First-principles data

Calculations on ZnHgMg2Se4 (space group No. 121) with HSE06 yield a computed Eg^dir of 2.10 eV and a computed E_gap with SO coupling of 1.97 eV.

Calculations on Ca5Ge3 (space group No. 140) with r2SCAN yield a formation enthalpy of -0.74 eV per atom.